Calculated properties

We ran r²SCAN+rVV10//rev-vdW-DF2 on an adlayer of NH2 on Al/Ni-terminated NiAl(110) (0.94 nm² cell) (remark: not checked against measurements) and found that its mean energy of formation per adsorbate from NH3(g) and H2(g) at 1.1 per nm² is -0.46 eV, its mean energy of formation per adsorbate from NH3(g) and H2(g) at 4.3 per nm² is -0.50 eV, its mean energy of formation per adsorbate from NH3(g) and H2(g) at 6.4 per nm² is -0.48 eV and its mean energy of formation per adsorbate from NH3(g) and H2(g) at 8.5 per nm² is -0.46 eV. When atomic boron overlayer on the tungsten (110) surface (1.14 nm² cell) is calculated with RPBE//rev-vdW-DF2, the mean energy of formation per adsorbate from BH3(g) and H2(g) at 0.9 per nm² is -1.02 eV, the mean energy of formation per adsorbate from BH3(g) and H2(g) at 5.3 per nm² is -1.35 eV, the mean energy of formation per adsorbate from BH3(g) and H2(g) at 7.9 per nm² is -1.36 eV, the mean energy of formation per adsorbate from BH3(g) and H2(g) at 14.9 per nm² is -1.24 eV, the mean energy of formation per adsorbate from BH3(g) and H2(g) at 16.7 per nm² is -1.22 eV and the mean energy of formation per adsorbate from BH3(g) and H2(g) at 23.7 per nm² is -1.21 eV. When a layer of H adatoms on the Si-terminated (10-11) surface of hexagonal MoSi2 (1.07 nm² cell) is calculated with optB88-vdW//rev-vdW-DF2 (remark: not checked against measurements; lies above a mixture of thinner and denser layers in rev-vdW-DF2), the mean formation energy per adsorbate at 9.4 per nm², against H2(g) is -0.23 eV. When I-covered Ni2Al3(10-11) surface with Al termination (atomic I adlayer) (1.21 nm² cell) is calculated with r²SCAN+rVV10//rev-vdW-DF2 (remark: not checked against measurements), the mean formation energy per adsorbate at 0.8 per nm², against I2(g) is -2.40 eV, the mean formation energy per adsorbate at 1.7 per nm², against I2(g) is -2.42 eV, the mean formation energy per adsorbate at 2.5 per nm², against I2(g) is -2.33 eV, the mean formation energy per adsorbate at 3.3 per nm², against I2(g) is -2.29 eV, the mean formation energy per adsorbate at 4.1 per nm², against I2(g) is -2.22 eV and the mean formation energy per adsorbate at 5.0 per nm², against I2(g) is -2.12 eV. When an adlayer of atomic Si on Si-terminated PtSi(011) (axes b < a < c) (1.58 nm² cell) is calculated with rev-vdW-DF2 (remark: not checked against measurements; at best metastable in rev-vdW-DF2; lies above a mixture of thinner and denser layers in rev-vdW-DF2), the mean energy of formation per adsorbate from SiH4(g) and H2(g) at 15.2 per nm² is -0.09 eV. When an adlayer of Me-amd on Al-terminated θ-CuAl2(001) (1.83 nm² cell, Me-amd: N,N'-dimethylacetamidinate) is calculated with RPBE//rev-vdW-DF2 (remark: not checked against measurements; the surface itself rearranges; a forced packing, past saturation), the mean formation energy per adsorbate at 4.4 per nm², referenced to CH4(g), NH3(g) and H2(g) is 6.13 eV. We ran rev-vdW-DF2 on Co/Si-terminated CoSi(100) with an adlayer of H atoms (1.17 nm² cell) (remark: not checked against measurements; the surface itself rearranges) and found that its mean formation energy per adsorbate at 23.9 per nm², against H2(g) is -0.01 eV. We ran r²SCAN+rVV10//rev-vdW-DF2 on CH adlayer on the Al/Sc-terminated Al3Sc(111) surface (1.16 nm² cell) (remark: not checked against measurements; lies above a mixture of thinner and denser layers in rev-vdW-DF2; may be too high, as it was run without spin) and found that its mean energy of formation per adsorbate from CH4(g) and H2(g) at 5.2 per nm² is 1.25 eV.